{"formula": "AlPd₂V", "sg": "Fm3̄m", "xc": "r²SCAN", "remark": "not the ground state", "volume [Å³/atom]": 14.6}
{"formula": "MoPt₂Zn", "sg": "P4/mmm", "xc": "GGA-PBEsol", "elastic constant C13 [GPa]": 182.9, "elastic constant C33 [GPa]": 316.6, "elastic constant C44 [GPa]": 110.9, "Poisson's ratio (Hill average)": 0.301, "longitudinal speed of sound in a polycrystal [km/s]": 4.929, "transverse speed of sound in a polycrystal [km/s]": 2.629}
{"formula": "Hg₂Te₃Zn", "sg": "I4̄m2", "xc": "r²SCAN", "lowest optical phonon at the zone centre (negative if imaginary) [cm⁻¹]": 18.78, "mean lattice thermal conductivity at 300 K [W/(m K)]": 1.107, "lattice thermal conductivity across the c axis at 300 K [W/(m K)]": 1.308, "mean lattice thermal conductivity at 300 K with a single isotope of each element [W/(m K)]": 1.114}
{"formula": "As₄Ga₃In", "sg": "Pmm2", "case": "(010) plane strained biaxially by +1%, remaining dimensions unchanged", "xc": "HISS", "lowest optical phonon at the zone centre (negative if imaginary) [cm⁻¹]": 66.63}
{"formula": "InN₃Sc₂", "sg": "I4̄m2", "xc": "DFT-LDA", "calculated smallest direct gap [eV]": 1.981}
{"formula": "IrNi₄Zn₅", "sg": "P4/mmm", "xc": "MACE-MPA-0 (machine-learned potential)", "elastic constant C44 [GPa]": 101.2, "Poisson's ratio (Hill average)": 0.341}
{"formula": "AuCaTe₃Y", "sg": "Cmcm", "xc": "GGA-PBEsol", "bulk modulus [GPa]": 45}
{"formula": "Cd₃MgS₃Se", "sg": "P3m1", "case": "P = 3 GPa", "xc": "HSE03", "remark": "without LO-TO splitting", "top optical phonon [cm-1]": 337}
{"formula": "La2CrMoO8", "sg": "C2", "case": "+1% uniaxial strain along [001]", "xc": "AM05", "net moment [μB/atom]": 0.17}
{"formula": "C15b Ni₅Zr", "xc": "HSE", "remark": "doubtful: the cells may be in different spin or electronic states, so their differences needn't come from the stated change", "density of states within about 0.2 eV of the Fermi level [states/eV per atom]": 0.288}
{"formula": "AuNTi₃", "sg": "P6₃/mmc", "xc": "GGA-PBEsol", "volume [Å³/atom]": 13.7}
{"formula": "AlGa₂P₂Sb", "sg": "I4̄m2", "case": "P = 3 GPa", "xc": "TM", "volume [Å³/atom]": 21.7}
{"formula": "AlPtTa", "sg": "F4̄3m", "xc": "HSE", "calculated smallest direct gap [eV]": 1.214}
{"formula": "SbZn₇", "sg": "P6̄m2", "xc": "DFT-LDA", "energy of formation [eV/atom]": 0.16}
{"formula": "Al₅As₅GaSb", "sg": "P3m1", "case": "-4.5% (0001) biaxial strain", "xc": "GGA-PBEsol", "energy relative to the unstrained cell [meV/atom]": 49.01, "mean in-plane stress, positive in tension [GPa]": -7.529}
{"formula": "Ba4AsCl5", "sg": "Immm", "xc": "r²SCAN", "volume [Å³/atom]": 36.6}
{"formula": "O₅Ta₂", "sg": "Pmmn", "case": "[001] axis strained uniaxially by +2%", "experimental value": "unstrained O5Ta2 (phase not stated): density 7.93 g/cm³ (298 K)", "xc": "r²SCAN", "lattice constant a [Å]": 3.829, "lattice constant b [Å]": 12.93, "lattice constant c [Å]": 3.954, "density [g/cm³]": 7.496, "mean distance to the nearest neighbour [Å]": 1.882, "longest distance from O to its first shell of neighbours [Å]": 2.191}
{"formula": "Pd₂W", "sg": "Immm", "xc": "r²SCAN", "remark": "without LO-TO splitting", "top optical phonon [cm-1]": 223}
{"formula": "AgAl₄CaGe₂", "sg": "R3̄m", "xc": "HSE", "energy of formation [eV/atom]": -0.26}
{"formula": "Si₆TaTi₂", "sg": "C222", "xc": "PET-OMAD-S (machine-learned potential)", "energy of formation [eV/atom]": -0.64}
{"formula": "Mg₄SSe₃", "sg": "Pm3̄m", "case": "[001] axis strained uniaxially by -1%", "xc": "DFT-LDA", "calculated smallest direct gap [eV]": 1.824}
{"formula": "TaAs2", "sg": "P6422", "xc": "r²SCAN", "bulk modulus [GPa]": 156}
{"formula": "Na2Li2Zn2Se3S", "sg": "Cm", "xc": "HSE", "volume [Å³/atom]": 20.5}
{"formula": "CoNb₄", "sg": "I4/m", "xc": "GGA-PBEsol", "density of states within about 0.2 eV of the Fermi level [states/eV per atom]": 0.920, "shear modulus (Hill average) [GPa]": 51.35, "Young's modulus (Hill average) [GPa]": 141.7, "elastic constant C11 [GPa]": 274.1, "elastic constant C12 [GPa]": 165.3, "elastic constant C13 [GPa]": 147.0}